Calculated properties

PBEsol+D3 run on Li2CdSnS4 [Pmn21], Cl substituting for S (site 2 of 3), 1 in 16 finished: net μ_spin per cell = 1 μ_B, largest on-site spin moment = 0.323 μ_B
r²SCAN run on BaPbSn2O6 [P4/mmm] finished: volume per atom = 14 Å3/atom